{"compound": "gas-phase dissociative ionization e⁻ + Zr(OMe)4(OMe2) → Zr(OMe)4 + Me2O⁺ + 2 e⁻", "method": "B2GP-PLYP-D3(BJ)//ωB97X-D3(BJ)", "remark": "not checked against measurements", "thermodynamic threshold energy at 0 K [eV]": 10.30}
{"compound": "S-covered Ge(100) at 6.3 S atoms/nm², starting from the clean p(2×2) buckled-dimer surface", "system": "reaction H2S(g) → S(surface) + H2(g), 1.28 nm² cell", "method": "rev-vdW-DF2//r2SCAN+rVV10", "remark": "r2SCAN+rVV10 missed its lab check on metals; a rebuilt layer, which a real surface needn't reach", "avg. reaction energy, zero to current coverage [eV]": -0.95}
{"compound": "sinoite (Si2N2O)", "system": "O antisite on the N site, net spin 0 μB at charge -1 and 1 μB at charge -2, in a metastable form at charge -2", "method": "hybrid DFT (HSE06)", "remark": "one charge is never the lowest (negative U); one charge would lose its carrier to a band", "(-1/-2) level relative to the valence band maximum [eV]": 6.65, "(-1/-2) level's depth below the conduction band minimum [eV]": -0.05}
{"compound": "reaction Mo(N(CH3)2)4* → Mo(N(CH3)2)3* + N(CH3)2* on Mo(110) precovered with 5.7 CH3 per nm²", "system": "1.75 nm² cell", "method": "harmonic transition-state theory on rev-vdW-DF2", "remark": "this method missed its lab check on clean surfaces' barriers; may be too fast, as any rise to the separated fragments isn't counted", "log10(k1/s⁻¹), forward step, T = 200 °C": 7.1, "log10(k1/s⁻¹), forward step, T = 300 °C": 8.0, "log10(k1/s⁻¹), forward step, T = 400 °C": 8.7}
{"compound": "4H-SiC", "system": "defect pair of Ti incorporated on the Si sublattice and Cl incorporated on the C sublattice, 4H polytype, charge -1, spin 1, on the quasi-cubic site of C and the quasi-cubic site of Si, about Cs symmetry, nucleus: Si with 3 C at 1.82 to 1.84 Å and 1 Cl at 2.22 Å, 3.8 Å from the atom with the most spin, mean of 2 alike", "method": "DD-PBE0 on HSE06 geometries", "Voronoi spin population of the atom [electrons]": 0.030}
{"compound": "the reactant complex of the gas-phase protolysis WO(OH)F3 + H2O → WO(OH)2F2 + HF", "system": "singlet", "method": "ωB97X-D3(BJ)", "W–F distance (bond broken in the reaction) [Å]": 1.88, "Mayer bond index of the W-F bond that the reaction cleaves": 0.96, "H–O distance (bond broken in the reaction) [Å]": 0.97, "Mayer bond index of the H-O bond that the reaction cleaves": 0.96, "W–O distance (bond formed in the reaction) [Å]": 2.44, "Mayer bond index of the W-O bond that the reaction creates": 0.24}
{"compound": "Hf0.5Zr0.5O2/SiO2/Si(001)", "system": "O atom (bonded to 2 Si at 1.63 Å with an angle of 169°; 4.6 Å from the defect's centre; 0.2 Å into the Si from the Si/SiO2 interface at the channel's lower face) at an O vacancy (charge 0; 2.3 Å into the amorphous SiO2 from the SiO2/Hf0.5Zr0.5O2 interface nearest the channel's lower face) in a stack", "method": "PBEsol ΔSCF on HSE06 geometries", "remark": "atoms' shifts narrowly missed their lab check; one small model of the interface; includes a wider rearrangement of the stack", "O 1s binding energy shift with respect to the same atom without the defect [eV]": 0.02, "initial-state part of the defect-induced O 1s BE shift (same atom, with vs. without the defect) [eV]": 0.04, "screening part of the defect-induced O 1s core-level shift (same atom, with vs. without the defect) [eV]": -0.02}
{"compound": "monoclinic HfO2", "space_group": "P21/c", "system": "Al on Hf's site next to interstitial Cu, charge -1, spin 1/2, about C1 symmetry, nucleus: O with 4 Hf at 2.13 to 2.28 Å, 3.04 Å from the atom with the most spin", "method": "PBEsol on HSE06 geometries", "remark": "this charge is never the stable one", "Fermi contact hyperfine coupling a_iso of ¹⁷O [MHz]": -7.73, "anisotropic part b of the ¹⁷O hyperfine interaction (A∥ = a_iso + 2b) [MHz]": -6.29, "CQ(¹⁷O) [MHz]": -0.31, "Voronoi spin population of the atom [electrons]": 0.061}
{"compound": "SiMe3(NMe2) adsorbed on GaN(10-10), with one F on each top Ga and one H on each top N", "system": "coverage 1.01 per nm², intact", "method": "r2SCAN+rVV10", "nearest nonbonded approach of adsorbate H to surface Ga [Å]": 3.08}
{"compound": "Q³ α-cristobalite SiO2(101) surface (4.9 SiOH nm⁻²)", "system": "band of the O-H stretch of weakly hydrogen-bonded OH bonded to Si (the lower in wavenumber of 2 such; one mode per cell) at the reacting site before the step O-HfI3* + NH3 → O-HfI2(NH2)* + HI (earlier: HfI4 binds at O-H and loses I as HI), 1.6 nm² cell", "method": "DFT (PBEsol)", "remark": "not checked against measurements", "infrared intensity I⊥ (per cell, field perpendicular to the surface plane) [km/mol]": 150}
{"compound": "dissociation of adsorbed Ir(cyclo[CH2CHCHCHCHCH]) into Ir* and cyclo[CH2CHCHCHCHCH]* on Ir(100)", "method": "harmonic transition-state theory on rev-vdW-DF2", "remark": "this method missed its lab check on barriers; an earlier saddle may be higher", "log10(k1/s⁻¹), forward step, T = 200 °C": 5.5, "log10(k1/s⁻¹), forward step, T = 300 °C": 6.6, "log10(k1/s⁻¹), forward step, T = 400 °C": 7.4, "log10 of the reverse rate constant in s⁻¹ at 300 °C, per site at unit coverages": 1.7}
{"compound": "bixbyite In2O3", "space_group": "Ia-3", "system": "Al on In's site next to Mo on In's site, in its lowest form at each charge", "method": "hybrid DFT (HSE06)", "remark": "the supercell may bias an open shell's anisotropy; not checked against measurements", "ΔEf (q = +2, EF = E_VBM) at a hydrostatic volume change ΔV/V0 = -1.5% [meV]": -198, "ΔEf (q = +2, EF = E_VBM) at a hydrostatic volume change ΔV/V0 = +1.5% [meV]": 183, "strain-induced change in formation energy of the defect in charge state +2 with the Fermi level at the valence band maximum, most favourable orientation, (001) biaxial strain of -2% [meV]": -260, "strain-induced change in formation energy of the defect in charge state +2 with the Fermi level at the valence band maximum, most favourable orientation, (001) biaxial strain of +2% [meV]": 211, "formation energy at -1% strain under [110] uniaxial stress relative to the unstrained crystal, charge state +2, energetically most favourable orientation, Fermi level at the valence band maximum [meV]": -76, "formation energy at +1% strain under [110] uniaxial stress relative to the unstrained crystal, charge state +2, energetically most favourable orientation, Fermi level at the valence band maximum [meV]": 20}
{"compound": "gaseous Zr(OMe)4(OMe2)", "system": "name: (dimethyl ether)tetramethoxozirconium", "method": "G0W0@ωB97X-D3(BJ)//ωB97X-D3(BJ)", "remark": "not checked against measurements", "EB of occupied level 13 (numbered from the HOMO, degenerate levels grouped) [eV]": 15.0, "EB of occupied level 14 (numbered from the HOMO, degenerate levels grouped) [eV]": 15.1, "EB of occupied level 15 (numbered from the HOMO, degenerate levels grouped) [eV]": 16.7, "EB of occupied level 16 (numbered from the HOMO, degenerate levels grouped) [eV]": 16.9, "EB of occupied level 17 (numbered from the HOMO, degenerate levels grouped) [eV]": 21.3, "EB of occupied level 18 (numbered from the HOMO, degenerate levels grouped) [eV]": 21.7}
{"compound": "the reaction Ru(Me-amd)2(CO)2* → Ru(CH3NC(CH3)NCH2)(Me-amd)(CO)2* + H* on Ru(0001) precovered with 5.0 CH3 per nm²", "system": "1.59 nm² cell, Me-amd: N,N'-dimethylacetamidinate", "method": "harmonic transition-state theory on r2SCAN+rVV10//rev-vdW-DF2", "remark": "the same calculation in rev-vdW-DF2 missed its lab check on clean surfaces' barriers; any barrier to entering the layer is left out; may be too fast, as any rise to the separated fragments isn't counted", "log10 of the reactive uptake coefficient at 300 °C, excluding site blocking by the layer": 0.0}
{"compound": "gaseous MoCpCl2", "system": "name: dichloro(cyclopentadienyl)molybdenum", "method": "G0W0@ωB97X-D3(BJ)//ωB97X-D3(BJ)", "remark": "not checked against measurements", "EB of occupied level 7 (numbered from the HOMO, degenerate levels grouped) [eV]": 10.7, "EB of occupied level 8 (numbered from the HOMO, degenerate levels grouped) [eV]": 10.9, "EB of occupied level 9 (numbered from the HOMO, degenerate levels grouped) [eV]": 11.1, "EB of occupied level 10 (numbered from the HOMO, degenerate levels grouped) [eV]": 11.2, "EB of occupied level 11 (numbered from the HOMO, degenerate levels grouped) [eV]": 11.4, "EB of occupied level 12 (numbered from the HOMO, degenerate levels grouped) [eV]": 11.8}
{"compound": "h-BN", "system": "defect pair of C incorporated on the N sublattice and Be incorporated on the B sublattice, at the measured lattice, charge +1, spin 1/2, about Cs symmetry, nucleus: Be with 3 N at 1.67 to 1.88 Å and 1 C at 1.75 Å, part of the defect, 1.67 Å from the atom with the most spin", "method": "hybrid DFT (HSE06)", "isotropic part of the beryllium-9 hyperfine coupling tensor [MHz]": 4.04, "axial component b of the beryllium-9 hyperfine tensor (A∥ = A_iso + 2b) [MHz]": 0.46, "e²qQ/h (⁹Be) [MHz]": 0.38, "asymmetry parameter of the electric-field-gradient (EFG) tensor": 0.06, "Voronoi spin population of the atom [electrons]": 0.017, "s-projected spin magnetization within the atom's PAW sphere [electrons]": -0.003}
{"compound": "ordered Hf0.5Zr0.5O2", "space_group": "P-1, #2", "system": "Ce incorporated on the Hf sublattice, an ordered alloy", "method": "hybrid DFT (HSE06)", "remark": "not checked against measurements", "0–0 transition energy for hole capture starting from charge state -1 [eV]": 3.58, "reorganisation energy λ for hole capture by a centre of charge -1 [eV]": 0.99, "average phonon energy ⟨ħω⟩ for hole trapping at a defect of charge -1 [meV]": 78, "lower-bound Huang-Rhys factor for capture of a hole by the defect with charge -1": 12.8, "classical hole capture barrier from the configuration coordinate diagram (initial charge -1) [eV]": 1.68, "photoluminescence peak energy for radiative recombination of a valence-band hole with the defect in charge state -1 [eV]": 2.58}
{"compound": "amorphous In-Ga-Zn-O (In:Ga:Zn = 5:1:6)", "system": "O atom (neighbours In at 2.12 Å (which has 4 O), In at 2.26 Å (4 O), In at 2.30 Å (6 O), In at 2.43 Å (6 O); 2.53 Å from the defect) at an O vacancy holding one H (charge 0; as H on metal; the missing O was bonded to 2 In and 2 Zn; nearest metals Zn at 1.9 Å, In at 2.0 Å, In at 2.0 Å, Zn at 2.3 Å and Zn at 3.1 Å)", "method": "LAK on r2SCAN geometries", "remark": "not checked against measurements; a learned potential made the glass; it may ionize in a larger cell; this form is never the stable one in HSE06", "¹⁷O isotropic hfcc [MHz]": -39.1, "¹⁷O hyperfine principal value (smallest in magnitude) [MHz]": -29.3, "¹⁷O hyperfine principal value (intermediate in magnitude) [MHz]": -29.6, "largest-magnitude principal value of the ¹⁷O hyperfine tensor [MHz]": -58.3}
{"compound": "diffusion of Mg through the fcc Al lattice", "method": "DFT (r2SCAN)", "remark": "this method missed its lab check", "Q (formation + migration) [eV]": 1.44}
{"compound": "extra Ga atom in densified amorphous SiO2", "system": "charge 0, mean over cells' lowest sites", "method": "DFT (r2SCAN)", "remark": "not checked against measurements; the glass is a bond-switching model", "insertion energy relative to bulk Ga [eV]": 2.52, "solution energy relative to a free Ga atom [eV]": -0.32}
{"compound": "one V atom on an unsupported 1H-MoS2 monolayer in which a single Mo is replaced with Nb", "method": "RPBE on r2SCAN+rVV10 geometries", "remark": "not checked against measurements; assumes that the spin changes freely", "permeation barrier across the sheet, referenced to the landing site [eV]": 3.52}
{"compound": "gaseous Ag(C2H4)", "system": "name: (ethylene)silver", "method": "G0W0@ωB97X-D3(BJ)//ωB97X-D3(BJ)", "remark": "not checked against measurements", "EB of occupied level 1 (numbered from the HOMO, degenerate levels grouped) [eV]": 6.2, "EB of occupied level 2 (numbered from the HOMO, degenerate levels grouped) [eV]": 10.6, "EB of occupied level 3 (numbered from the HOMO, degenerate levels grouped) [eV]": 10.8, "EB of occupied level 4 (numbered from the HOMO, degenerate levels grouped) [eV]": 11.4, "EB of occupied level 5 (numbered from the HOMO, degenerate levels grouped) [eV]": 11.6, "EB of occupied level 6 (numbered from the HOMO, degenerate levels grouped) [eV]": 11.9}
{"compound": "adsorbate-free Sc2O3(111) (bixbyite)", "system": "ligand transfer O* + SO2Cl2 → O-SO2Cl* + Cl*, which hands Cl to a top Sc atom (originally bonded to 5 O), 1.67 nm² cell", "method": "r2SCAN+rVV10", "remark": "not checked against measurements; the ligand ends on another atom", "reaction barrier with respect to the adsorbed reactant [eV]": 0.52, "ETS relative to the separated reactants [eV]": -0.40, "reverse activation barrier, Ea,rev [eV]": 2.90, "effective barrier, defined as the largest rise from any state to a later state [eV]": 0.52}
{"compound": "HfSiO4", "space_group": "I41/amd, #141", "system": "Mn incorporated on the Hf sublattice, charge +2, spin 5/2, about Cs symmetry, nucleus: O with 1 Si at 1.72 Å and 1 Mn at 2.07 Å, 2.07 Å from the atom with the most spin", "method": "r2SCAN on HSE06 geometries", "remark": "the sign means little, as η is near 1", "CQ(¹⁷O) [MHz]": 3.00}